Calculated properties

SnO2 (P2/m), temperature: 300 by Boltzmann equation in PET-MAD, on a structure that the potential relaxed and DFT didn't -> MLIP-BTE ⟨κ_lat⟩ at 300 K 19.93 W/(m K), κL along the highest-κL direction (BTE, MLIP, 300 K) 34.01 W/(m K), lowest principal lattice thermal conductivity (LTC) at 300 K from a phonon BTE calculation with a machine learning potential (MLP) 11.97 W/(m K), ratio of largest to smallest principal lattice thermal conductivity at 300 K from the phonon Boltzmann equation with a machine-learnt potential 2.84, isotopically pure mean κL at 300 K (MLIP, BTE) 21.07 W/(m K), average phonon broadening relative to mode frequency at 300 K from the BTE with a machine-learning force field 0.75 %; vs observed: SnO2 (P42/mnm): thermal conductivity 30.3 W/(m K) (ceramic, 311 K, 98% SnO2, bulk density 6.62 g/cm3)
Tl2Hg4AlBr4Cl5 (P1) by HSEsol, of the electrons alone, at long wavelengths -> birefringence 0.308, index of refraction 1.929
pyrochlore Y2Pt2O7 by HSE06 -> theoretical smallest direct gap 3.65 eV, theoretical density 8.66 g/cm3, ΔE vs. competing phases -136 meV/atom
La2NdGa3Al2O12 (I41/acd) by r2SCAN -> compression modulus 169 GPa
Co4Be17Al3 (I-42m) by r2SCAN -> total magnetic moment per atom 0.0 μ_B/atom
Cs2BaPbV2O8 (P21), (110) surface by r2SCAN -> E_surf 0.3 J m⁻²
SmPaO4 (P4/mmm), temperature: 300 by r2SCAN -> largest eigenvalue of κ_lat (r2SCAN, phonon BTE, T = 300 K) 10.25 W/(m K), average lattice thermal conductivity κL at 300 K without isotope scattering (Boltzmann transport equation, r2SCAN) 9.46 W/(m K), four-phonon scattering fraction for heat-carrying modes at 300 K from the Boltzmann transport equation with r2SCAN 4.3 %, thermal-conductivity-weighted median phonon mean free path at 300 K from r2SCAN BTE calculations 13.1 nm, lattice thermal conductivity along the a axis at 300 K from the Boltzmann transport equation with r2SCAN 10.25 W/(m K), lattice thermal cond. κ_latt ∥ b (T = 300 K, r2SCAN, Boltzmann eq.) 10.25 W/(m K)
BiMnGaO5 (Pbam), temperature: 300 by r²SCAN+U (remark: without scattering by spins) -> maximum directional κL at 300 K from the r2SCAN+U phonon Boltzmann transport equation 4.52 W/(m K), κl,avg (300 K, isotopically pure, BTE, r²SCAN+U) 4.10 W/(m K), BTE-calculated LTC along the a axis at 300 K using r2SCAN+U 3.80 W/(m K), b-axis κL at 300 K from the phonon BTE with r2SCAN+U 3.90 W/(m K), κph ∥ c (300 K, BTE, r2SCAN with Hubbard U) 4.52 W/(m K)
ordered Mg0.25Zn0.75Sb (P21), temperature: 900, bands: hse06, carriers: holes, doping: 19 by phonons at Γ and the response to a field (r²SCAN) -> AMSET input static dielectric constant ε0 25.3, effective polar optical phonon energy ħω_po 17 meV
Ga2SiO5 (P-1) by r2SCAN -> atomic volume 10 Å^3/atom
ReRu2GaGe4 (P-4n2) by r2SCAN -> atomic volume 15 Å^3/atom
Tl2HgS4 (I-4) by r²SCAN+rVV10 -> shear modulus μ 14 GPa, E 36 GPa
InGa2Se4 (Cc) by r2SCAN -> total magnetic moment per atom 0.0 μ_B/atom
LiBe2AlSe4 (I-4) by r2SCAN -> atomic volume 20 Å^3/atom
Ag2Mo3O9 (P-3m1) by r2SCAN -> total magnetic moment per atom 0.0 μ_B/atom
ZnBeTe2 (P-4m2) by DD-r²SCANH with spin-orbit coupling -> bandgap difference (lowest direct − fundamental, DD-r2SCANH) 0.34 eV
ordered Zr0.5Ti0.5RuRhAl (I-42d) by r2SCAN -> thermal-conductivity-weighted median phonon mean free path at 300 K from r2SCAN BTE calculations 62.1 nm, four-phonon scattering fraction for heat-carrying modes at 300 K from the Boltzmann transport equation with r2SCAN 2.0 %
ordered Sb2Te0.5Se2.5 (R3m) by r²SCAN+rVV10 -> shear modulus μ 21 GPa, E 53 GPa
Mn3GeO8 (Cmmm) by HSE06 -> atomic volume 9 Å^3/atom
La2BiAl3O9 (P-3c1) by BEEF-vdW -> theoretical density 7.02 g/cm3
Li3Se4 (P-6m2) by r²SCAN+rVV10 -> total magnetic moment per atom 0.0 μ_B/atom
Gd2Si2O7 (P21/c) by derived from displacements and Berry phases for the dielectric response (r²SCAN) -> mean polar phonon frequency 139 1/cm
LuB3O6 (R3c) by r2SCAN -> atomic volume 11 Å^3/atom
MgZnIn4Ge2N8 (P1) by r²SCANh -> theoretical VBM–CBM gap 1.7 eV